Calculated properties

| Formula | Space group | System | Theory | Remark | Result | measured |
|---|---|---|---|---|---|---|
| Rb2Ga2As2O | C2/m | - | MACE-MPA-0 (machine-learned potential) | - | lowest Γ-point phonon frequency excluding acoustic modes (imaginary reported as negative) 54.47 cm^-1 | - |
| 1T-NbS2 | - | -1.5% uniaxial strain along [0001] | PBEsol+DMFT | - | calculated energy band gap 0.0 eV | unstrained NbS2 (2H, P63/mmc): band gap = 0 eV (a metal, no gap) |
| WReSeS3 | - | 2D sheet, +1% uniaxial strain along a shortest lattice vector | GGA-PBEsol | doubtful | workfunction 4.2 eV | - |
| La-Ir-Cu-Ga compound La2Ir3CuGa4 | P-4m2 | -1% biaxial strain in the (110) plane | GGA-PBEsol | - | average volume per atom 18 Å³ per atom | - |